Simulation summary

formula, space group, method, result
Fe3VSe4, P-4, r2SCAN, 3d orbital population per Fe atom (occupied states) 6.5; occupied Fe 3d band center relative to the valence band maximum -2.83 eV; 3d orbital population per V atom (occupied states) 4.0; occupied V 3d band center relative to the valence band maximum -1.97 eV; 4p orbital population per Se atom (occupied states) 4.7; occupied Se 4p band center relative to the valence band maximum -3.88 eV
AuZnGe, F-43m, r2SCAN, 5d orbital population per Au atom (occupied states) 9.6; occupied Au 5d band center relative to the Fermi level -5.58 eV; 3d orbital population per Zn atom (occupied states) 10; occupied Zn 3d band center relative to the Fermi level -7.58 eV; 4s orbital population per Ge atom (occupied states) 1.8; occupied Ge 4s band center relative to the Fermi level -8.41 eV
Sc3CNS, P-3m1, r2SCAN, 3d orbital population per Sc atom (occupied states) 1.6; occupied Sc 3d band center relative to the Fermi level -2.68 eV; 2p orbital population per C atom (occupied states) 3.4; occupied C 2p band center relative to the Fermi level -1.18 eV; 2p orbital population per N atom (occupied states) 4.3; occupied N 2p band center relative to the Fermi level -3.82 eV
In2GeSe, I-42d, r²SCAN+rVV10, 5s orbital population per In atom (occupied states) 1.1; occupied In 5s band center relative to the valence band maximum -5.40 eV; 5p orbital population per In atom (occupied states) 1.6; 4s orbital population per Ge atom (occupied states) 1.3; occupied Ge 4s band center relative to the valence band maximum -8.11 eV; 4p orbital population per Ge atom (occupied states) 3.1